Computed values

At the DFT-PBEsol level, the neutral O vacancy (next to 2 Ti) in trigonal Ba3ZrTi2O9 (#164) (periodic cell with 30 atoms) shows an average outward displacement of the defect's nearest neighbors of 0.183 Å and a greatest distance moved by any host atom of 0.183 Å.
According to DFT-r2SCAN, neutral antisite Li on the Mg sublattice (site 7 of 7) in orthorhombic LiMg14Sn (#38) (periodic cell with 32 atoms) has an average outward displacement of the defect's nearest neighbors of -0.015 Å and a greatest distance moved by any host atom of 0.029 Å.
According to DFT-r2SCAN, a neutral Si-on-Ge antisite (site 1 of 2) in Ge3SiO8 (C2) (24-atom cell) has an average outward displacement of the defect's nearest neighbors of -0.121 Å and a greatest distance moved by any host atom of 0.144 Å.
According to DFT-PBE, the neutral F vacancy in tetragonal KAuF4 (#140) (periodic cell with 24 atoms) has an average outward displacement of the defect's nearest neighbors of 0.118 Å and a greatest distance moved by any host atom of 0.292 Å.
According to DFT (LDA), the neutral Sc vacancy in trigonal Sc2InN3 (#164) (biaxially strained by +3% in the (0001) plane ({111} in cubic notation), cell of 24 atoms) has an average outward displacement of the defect's nearest neighbors of 0.146 Å and a greatest distance moved by any host atom of 0.160 Å.
According to DFT-PBE, a neutral Si vacancy in β-Si3N4 (P63/m) (28-atom cell) has an average outward displacement of the defect's nearest neighbors of 0.134 Å and a greatest distance moved by any host atom of 0.202 Å.
According to DFT-PBEsol, neutral antisite Co on the Si sublattice in tetragonal Co2ZrSi2 (#139) (periodic cell with 25 atoms) has an average outward displacement of the defect's nearest neighbors of -0.039 Å and a greatest distance moved by any host atom of 0.060 Å.
At the DFT-PBEsol level, a neutral Al vacancy (next to 4 P) in In2Al2P3As (P1) (under +0.5% of biaxial strain in the (001) plane (on the ordered crystal's own axes), 32-atom cell) shows an average outward displacement of the defect's nearest neighbors of -0.149 Å and a greatest distance moved by any host atom of 0.322 Å.
According to DFT-PBE, neutral antisite Li on the Nb sublattice in rhombohedral Li2TaNbO6 (#146) (periodic cell with 40 atoms) has an average outward displacement of the defect's nearest neighbors of 0.134 Å and a greatest distance moved by any host atom of 0.224 Å.
At the PBE+D3(BJ) level, the neutral Ti vacancy in trigonal TiPt2Se6 (#164) (periodic cell with 36 atoms) shows an average outward displacement of the defect's nearest neighbors of -0.011 Å and a greatest distance moved by any host atom of 0.146 Å.
At the DFT-PBE level, the neutral N vacancy (next to 4 Ti and 2 Zr) in tetragonal ZrTiN2 (#123) (periodic cell with 32 atoms) shows an average outward displacement of the defect's nearest neighbors of 0.122 Å and a greatest distance moved by any host atom of 0.156 Å.
According to DFT-PBEsol, a neutral Al vacancy (site 2 of 4) in TiTaAl4 (Amm2) (36-atom cell) has an average outward displacement of the defect's nearest neighbors of -0.036 Å and a greatest distance moved by any host atom of 0.110 Å.